{"compound": "V2W intermetallic", "space_group": "P-3m1, no. 164", "method": "r²SCAN", "volume [Å³/atom]": 14.1}
{"compound": "strontium lanthanum nickel oxide SrLa15Ni8O32", "space_group": "Cm, no. 8", "method": "r2SCAN+U", "volume [Å³/atom]": 13.6}